Simulation summary

Compound; Case; Method; Remark; Result
vacuum-separated ZrO2 (001) slab containing 6 cation planes and constructed from the non-centrosymmetric orthorhombic structure (space group Pca2_1); P along [001], double-sided H2O adsorption (4 per face) with 1 H⁺ removed at P+ and re-adsorbed at P−, all per 27 Å² cell; r2SCAN+rVV10; "not checked against measurements; rough, as the bare film leaves this phase"; E_ads(H2O) per cell vs. the bare slab (negative = favourable) -9.815 eV
free-standing HfO2 slab (parent phase: tetragonal P42/nmc, orientation: (100), cation layers: 8); top and bottom surfaces each with 2 H2O added per 37 Å², Miller indices of the 3.6 × 3.6 × 5.2 Å cell; PBEsol on r2SCAN+rVV10 geometries; "the same calculation in r2SCAN+rVV10 missed its lab check; rough, as the bare film leaves this phase"; total-energy change on adsorption per H2O added to the pristine slab (negative if stabilizing) -1.316 eV
vacuum-separated Hf0.5Zr0.5O2 (101) slab containing 8 cation planes and constructed from the non-centrosymmetric orthorhombic structure (space group Pca2_1); polar axis c, Hf and Zr in alternate planes, at -3% biaxial strain, with 1 × (OH⁻ added on the positive face and H⁺ added on the negative face) per 35 Å² cell; PBEsol on r2SCAN+rVV10 geometries; "not checked against measurements; rough, as the bare film leaves this phase"; ΔE per surface charge pair added by H2O uptake, vs. the bare slab (negative if favorable) -2.928 eV